Simulation summary

## BiPO4 (I4_1/a, tetragonal)
r2SCAN+rVV10 results
magnetic moment: 0.00 μ_B/atom

## Na2B2O5 (C2, monoclinic)
r2SCAN+rVV10 results
magnetic moment: 0.00 μ_B/atom

## wolframite-type ScTaO4 (P2/c)
HSE06 hybrid DFT results
calculated bandgap: 5.84 eV

## CuGaGe2N4 (I-4, tetragonal)
r2SCAN meta-GGA results
average volume per atom: 11.1 A^3/atom